Simulation summary

the aqueous cleavage of the Si-N bond of Si(OH)3-NHSi(CH3)3 (a cluster model of SiCN) by OH⁻, 3 further explicit waters, etchant at 1 mol/L, associative path by r2SCAN-D4/SMD//B3LYP-D4 (remark: this method missed its lab check; ωB97M-V's Si-N barriers are far below those from measured etch rates) => largest free energy barrier at 25 °C measured from the reactants or any preceding minimum 53.0 kJ/mol, log10 k (Eyring, per bond, k in s⁻¹, 25 °C, 1 M etchant) 3.5
atomic S adsorbed on amorphous SiO2 with 4.1 OH per nm², coverage 0.69 per nm² by RPBE-D3//r2SCAN+rVV10 (remark: the same calculation in r2SCAN+rVV10 missed its lab check; one small patch, and a learned potential made the glass; the surface is metastable, as it has a lower form; a bond of the surface opens) => adsorbate binding energy E_b (more negative = stronger binding) -1.68 eV
SiO2:N on Si(110), Si dangling bond (backed by three Si, a centre of the Pb family) near the interface, 0.8 Å into the Si from interface 1 by HISS (remark: one site in one model; shallow levels aren't counted) => equilibrium charge state at E_F = E_VBM of Si 1 e, stable charge state at the Si CBM -1 e
unsupported slab model of β-Ga2O3(100) built from 6 cation layers of the C2/m crystal, indexed on a 12.2 × 3.0 × 5.8 Å cell, 2×1 cell, with 1 × (O replaced by 2 F) on each face per 35 Å² cell by r2SCAN+rVV10 (remark: not checked against measurements) => cation layer 1 effective coordination number (layers numbered from the surface, mean of top and bottom) 4.3, cation layer 2 effective coordination number (layers numbered from the surface, mean of top and bottom) 4.9, cation layer 3 effective coordination number (layers numbered from the surface, mean of top and bottom) 4.9
beta-Si3N4, Si-site C (CSi), charge -2, C relaxed off the site, no free-carrier scattering, 1e20 defects/cm³, averaged over directions by HSE06 (partly with r2SCAN force constants) + T-matrix and Boltzmann transport (remark: the same calculation in r2SCAN missed its lab check on dopants that give free carriers; the defect's scattering is probably a little low; this method makes the pure crystal's conductivity far too high) => thermal resistivity increment ΔW (300 K) 4.0 m K/kW
InGaZnO4 (space group P2/m), antisite Zn on the Ga sublattice (ZnGa), Ga and Zn ordered in rows, charge 0, spin 1/2, about Cs symmetry, nucleus: Ga with 5 O at 1.88 to 2.00 Å, 1.94 Å from the atom with the most spin by HSE06 => nuclear quadrupole coupling constant (NQCC) of gallium-69 23.3 MHz, EFG asymmetry parameter η 0.05, atomic spin population (Voronoi partitioning) -0.011 electrons, s contribution to the site's PAW-sphere spin magnetisation -0.004 electrons, p-projected spin magnetization within the atom's PAW sphere -0.009 electrons, atomic d spin population ρ_d (PAW sphere) -0.001 electrons
4H-SiC (space group P63mc), Si-site Fe (FeSi), 4H polytype, hexagonal (h) Si site, neutral, averaged over directions by HSE06 (partly with r2SCAN force constants) + T-matrix and Boltzmann transport (remark: the same calculation in r2SCAN missed its lab check; from a small supercell, whose images affect the defect strongly) => concentration of defects at which the phonon thermal conductivity at room temperature falls by 10% 8.1e+18 cm^-3, concentration of defects at which the phonon thermal conductivity at room temperature falls by 50% 1.6e+20 cm^-3
reaction Co(cyclo[CCHCHCHCH])* → Co* + cyclo[CCHCHCHCH]* on Co/Si-terminated CoSi(100) by harmonic transition-state theory on optB88-vdW//rev-vdW-DF2 (remark: the same calculation in rev-vdW-DF2 missed its lab check on barriers; no saddle was found on the path) => lg(k_fwd/s⁻¹) at 200 °C -5.5, lg(k_fwd/s⁻¹) at 300 °C -1.9, lg(k_fwd/s⁻¹) at 400 °C 0.6, log10 of the reverse rate coefficient in s⁻¹ per surface site at 300 °C, for unit coverages of the reacting species 9.4
acetylacetone (enol) adsorbed on Si0.5Ge0.5(100)-(2×1), with one H on each dimer atom, coverage 0.82 per nm², reacted: C5H9O2 (with H from the surface, on Si), 1 O-H bond opened and 1 O-H bond formed by ωB97M-V//r2SCAN+rVV10 (remark: not checked against measurements; one random arrangement of the alloy; other products may be lower) => energy change on reactive adsorption of the gas-phase molecule (negative if exothermic) -1.44 eV
Ta(NtBu)(NEt2)3 adsorbed on bare Mo(110), coverage 0.65 per nm², intact by rev-vdW-DF2 (remark: the same calculation in r2SCAN+rVV10 missed its lab check) => adsorbate binding energy E_b (more negative = stronger binding) -3.01 eV
a (001) superlattice of rutile TiO2 and ZrO2, 7 and 1 cation planes in turn, stress-free, space group Pmna, the ideal rutile cell's axes a ≤ b by LDA (remark: the same calculation in PBEsol on the r2SCAN+rVV10 structure missed its lab check; one mode may be slightly unstable) => ε_∞ along a 6.93, optical dielectric constant along the b axis 6.93, ε_∞ along c 8.17
Mo6SbS8 (space group R-3), r2SCAN structure by PBEsol + Boltzmann transport with a constant relaxation time (remark: the same calculation in r2SCAN missed its lab check on Hall coefficients for a constant mean free path; a component's sign depends on the scattering that is assumed; so anisotropic that a polycrystal's value can lie far from the mean) => ordinary Hall coefficient R_0 at 295 K in a weak field parallel to a (negative for electron-like carriers) -1.18 ×10⁻¹⁰ m³/C, R_H (ordinary, B → 0, B ∥ c, T = 295 K, negative if electron-like) -0.960 ×10⁻¹⁰ m³/C, direction-averaged ordinary low-field Hall coefficient R_H at 295 K (negative for electrons) -1.10 ×10⁻¹⁰ m³/C
uncovered amorphous HfO2 surface, etch step *HfF + HF(g) → *HfF-F + H (on 1 O) (HF splitting its H-F bond; once the site has reacted with 1 HF), 1.19 nm² cell by transition-state theory on rev-vdW-DF2//r2SCAN+rVV10 (remark: not checked against measurements; one patch of a glass that a learned potential made) => log10 of the pseudo-first-order rate constant in s⁻¹ per free site, from the gas at 1 Torr and 25 °C 4.4, log10 of the pseudo-first-order rate constant in s⁻¹ per free site, from the gas at 1 Torr and 250 °C 3.5, log10 of the pseudo-first-order rate constant in s⁻¹ per free site, from the gas at 1 Torr and 600 °C 3.2, log10 of the first-order rate constant in s⁻¹ for reaction of the adsorbed reactant at 25 °C 6.6, log10 of the first-order rate constant in s⁻¹ for reaction of the adsorbed reactant at 250 °C 8.9, log10 of the first-order rate constant in s⁻¹ for reaction of the adsorbed reactant at 600 °C 10.1
gas-phase reaction SiCl(CH3)3 + Si(OH)2(OSiH3)2 → Si(CH3)3(OSi(OH)(OSiH3)2) + HCl, second reactant: a molecular model of a geminal silanol; surface modeled: silica by ωB97X-D3(BJ) => activation entropy ΔS‡ at 298 K and 1 bar for the singlet pathway from isolated reactants -213.0 J/(mol K), zero-point vibrational energy contribution to the enthalpy of activation from separated reactants along the singlet path 9.6 kJ/mol
CHCHCHC adspecies on the Si termination of Mo3Si(110) by rev-vdW-DF2 => net atoms-in-molecules (AIM) charge of the adsorbate -2.12 e, work function shift on adsorption at 1 adsorbate per 1.35 nm² -0.27 eV, harmonic ν_max of the adsorbate 3030 cm-1
amorphous phase of In-Ga-Zn-O with 1:3:6 cation stoichiometry, Zn atom (bonded to 4 O; 2.35 Å from the defect) at interstitial H (charge -1; as a hydroxyl; nearest metals Zn at 2.4 Å, Zn at 2.4 Å, Zn at 2.6 Å, Zn at 2.7 Å and In at 2.7 Å) by HSE06 on r2SCAN geometries (remark: such values missed their lab check; a learned potential made the glass; it may ionize in a larger cell; metals trap two of the electrons, and in HSE06 such forms are almost never as stable as charge +1) => ⁶⁷Zn NQCC (C_Q) 10.4 MHz
gas-phase dissociative ionization e⁻ + GeH3Et → GeH3⁺ + C2H5 + 2 e⁻ by ωB97M-V//ωB97X-D3(BJ) (remark: not checked against measurements) => thermochemical threshold at 0 K 11.03 eV
gas-phase dissociation Mo(iPrCp)⁻ → Mo + iPrCp⁻ by ωB97M-V//ωB97X-D3(BJ) (remark: not checked against measurements) => D(0 K) 1.54 eV
(10-14) NiCl2, reaction Ni* + 2 Cl* + 2 CNCH3(g) → Ni vacancy + NiCl2(CNCH3)2(g) at a top Ni atom (originally bonded to 5 Cl), 1.44 nm² cell by ωB97M-V//r2SCAN+rVV10 (remark: not checked against measurements; another spin state is close in energy) => overall reaction energy per atom removed 1.33 eV
cleavage of the Sn–O bond in the tin-oxo resist model cluster Sn(OH)3-OSn(OH)2CH3 by aqueous HCl, 3 further explicit waters, etchant at 1 mol/L, its parts already together, a path on which the metal first binds the new group by LC-ωPBE-D3(BJ)/SMD//B3LYP-D4 (remark: this method missed its lab check; includes the metal's uptake of water; the metal may hold too few waters; forms with a further bridge, which can be much lower, were left out) => G_rel of the reactant complex (RC) at 25 °C, with the infinitely separated reactants set to zero -49.3 kJ/mol, relative Gibbs energy of TS1 (Sn-Cl formation, 25 °C, separated reactants taken as zero) -29.1 kJ/mol, Gibbs free energy of the intermediate (bond intact, new non-water ligand on the metal) relative to the separated reactants at 25 °C -83.6 kJ/mol, relative free energy of TS2 at 25 °C (Sn-O cleavage, separated reactants taken as zero) -54.6 kJ/mol, G_rel of the product complex (25 °C, reference: infinitely separated reactants) -78.1 kJ/mol
amorphous Al2O3 with 7.2 OH per 100 Å² of surface, reaction O-H* + WF6 → O-WF5* + HF at a full inhibitor layer of aniline (bound by aniline + OH* → C6H6N* + H2O; 4.5 per nm²), 1.11 nm² cell, gas at 10 Pa by transition-state theory on optB88-vdW//r2SCAN+rVV10 (remark: not checked against measurements; a higher saddle may lie on the way; an unconfirmed saddle; one patch of a glass that a learned potential made; the slab has a lower form; with estimated vibrations) => common logarithm of the net per-site reaction rate in s⁻¹ at 250 °C, competition from other reactions ignored -22.2, common logarithm of the net per-site reaction rate in s⁻¹ at 400 °C, competition from other reactions ignored -17.4, common logarithm of the net per-site reaction rate in s⁻¹ at 550 °C, competition from other reactions ignored -14.3
gaseous MoF5⁻, triplet, anion of: molybdenum pentafluoride by ωB97X-D3(BJ) => q_Hirshfeld(Mo) 0.75 e, algebraically smallest Hirshfeld charge of an individual fluorine atom -0.42 e, most positive Hirshfeld charge on a single F atom -0.30 e, Hirshfeld spin density on Mo 1.66, lowest Hirshfeld spin population on a single F atom 0.05, highest Hirshfeld atomic spin density on any F atom 0.10
reaction cyclo[C(CCH2)CCHCHCH]* → cyclo[CCCHCHCH]* + CH2C* on Ru/Si-terminated CsCl-type RuSi(110) by r2SCAN+rVV10//rev-vdW-DF2 (remark: not checked against measurements) => reaction energy with each species adsorbed separately 1.02 eV
Na–Ag pair (neutral atoms, isolated), lowest electronic state found, head-on collision, by centre-of-mass energy by scalar-relativistic PBE0 (remark: not checked against measurements) => internuclear separation at closest approach for E = 1 eV 1.879 Å, internuclear separation at closest approach for E = 3 eV 1.727 Å, internuclear separation at closest approach for E = 10 eV 1.487 Å, internuclear separation at closest approach for E = 30 eV 1.245 Å, internuclear separation at closest approach for E = 100 eV 0.976 Å, internuclear separation at closest approach for E = 300 eV 0.727 Å